formula; case; functional; mean length of the bonds involved in the stretch [Å]
otherwise clean Si(001)-2×1; band of the Ge-H stretch of GeH bonded to three Si (one mode per cell) at the reacting site before the step Cl* + H* → HCl(g) (at neighbouring atoms of two dimers in one row (Si-Cl and Ge-H)), 2.4 nm² cell; rev-vdW-DF2; 1.549